{"compound": "Ba5P4", "space_group": "No. 64", "system": "(001) facet, thickness t = 16.7 Å", "method": "r2SCAN meta-GGA", "ionization energy [eV]": 2.1}
{"compound": "Mg5SrTe2Se4", "space_group": "No. 5", "method": "GGA-PBEsol", "formation energy from the elements [eV atom⁻¹]": -1.2}
{"compound": "Ni5Pt2Fe3", "space_group": "No. 123", "method": "GGA-PBEsol", "second-order elastic constant C13 [GPa]": 180.2, "second-order elastic constant C33 [GPa]": 294.6, "second-order elastic constant C44 [GPa]": 123.6, "highest spin magnetic moment among all atomic sites [μ_B]": 2.741, "Poisson's ratio νH in the Hill approximation": 0.315, "aggregate compressional wave velocity VP [km s⁻¹]": 5.441}
{"compound": "Pt2TiHfSe6Te2", "space_group": "No. 1", "method": "r²SCAN+D3(BJ)", "energy of mixing ΔE_mix (reference states: TiPtSe3Te and HfPtSe3Te, both in space group Cm) [meV per atom]": 3.582}
{"compound": "Al3Ga8", "space_group": "No. 12", "system": "neutral native Ga interstitial, cell size N_atoms = 44", "method": "TASK", "DOS within ~0.4 eV of EF [states/eV per atom]": 0.337}
{"compound": "Au4MgSr2Si3", "space_group": "No. 115", "system": "substitutional Ge on the Si site (4-fold site), 1 in every 12 substituted", "method": "BEEF-vdW", "remark": "doubtful: it includes the strain energy of another functional's geometry", "ΔE_sub [eV]": -0.2}
{"compound": "CoI3", "space_group": "No. 12", "system": "sheet, thickness of 2 layers", "method": "DFT-LDA", "CBM depth below vacuum [eV]": 4.9}
{"compound": "Zn2Au5CuY8", "space_group": "No. 139", "method": "r2SCAN meta-GGA", "volume [Å3/atom]": 23}